Compound  Space group  Case  Theory  Result
FeNi6Cu  P4/mmm  -  LDA  orbital magnetic moment of the most magnetic element 0.061 μ_B; Voigt-Reuss-Hill Poisson ratio ν_VRH 0.308; longitudinal sound speed in the polycrystalline material 6.346 km s⁻¹; transverse acoustic velocity vT in polycrystalline form 3.345 km s⁻¹; Debye temperature (elastic) 513.4 K
FeCo2Pd  P4/mmm  -  PBEsol  orbital magnetic moment of the most magnetic element 0.049 μ_B
VMnAl2  P4/mmm  ε_biax = +3% in the (001) plane  PBEsol  orbital magnetic moment of the most magnetic element 0.029 μ_B; elastic strain energy 8.663 meV/atom; average in-plane stress (tensile positive) 4.192 GPa
MnFe2Al  P4/mmm  in the MnFe2Ga lattice  LDA  orbital magnetic moment of the most magnetic element 0.015 μ_B